First-principles data

Q: What does ωB97M-V/SMD//B3LYP-D4 give for the third intermediate in the aqueous cleavage of the Si-Si bond of SiH(OH)2-SiH3 (a cluster model of silicon) by water (helped by NH3) (3 further explicit waters, etchant at 1 mol/L, associative path; at this point: with the bond broken and a new group on the center)?
A: The intrinsic atomic orbital charge on the central Si is 1.67 e and the intrinsic atomic orbital charge on the leaving Si is -0.25 e.

Task: estimate the ωB97M-V/SMD//B3LYP-D4 result for the third transition state in the aqueous cleavage of the Si-Ge bond of Si(GeH3)3-GeH3 (a cluster model of SiGe) by NH2O⁻ (3 further explicit waters, etchant at 1 mol/L, associative path; at this point: H transfer).
Answer: intrinsic atomic orbital charge on the central Si 0.59 e and intrinsic atomic orbital charge on the leaving Ge -0.03 e

Q: What does ωB97M-V/SMD//B3LYP-D4 give for the intermediate of Si-Ge bond cleavage by water with H₃PO₄ as assisting agent in the SiGe cluster model SiH₃-GeH₃, aqueous phase (3 further explicit waters, etchant at 1 mol/L, direct path with no adduct; at this point: with the bond broken and a new group on the center)?
A: The intrinsic atomic orbital charge on the central Si is 1.01 e, the intrinsic atomic orbital charge on the leaving Ge is -0.32 e and the Si-O Wiberg bond order (new bond) is 0.71.

Q: What does ωB97M-V/SMD//B3LYP-D4 give for the fifth transition state in the aqueous cleavage of the Si-Si bond of SiF3-Si(OH)3 (a cluster model of silicon) by F⁻ (3 further explicit waters, etchant at 1 mol/L, associative path; at this point: 2 H transfers)?
A: The intrinsic atomic orbital charge on the central Si is 2.00 e and the intrinsic atomic orbital charge on the leaving Si is 1.06 e.

Q: What does ωB97M-V/SMD//B3LYP-D4 give for the fourth transition state in the aqueous cleavage of the Si-Si bond of SiF3-Si(SiH3)2GeH3 (a cluster model of SiGe) by OH⁻ (3 further explicit waters, etchant at 1 mol/L, associative path; at this point: H transfer)?
A: The intrinsic atomic orbital charge on the central Si is 2.01 e and the intrinsic atomic orbital charge on the leaving Si is -0.31 e.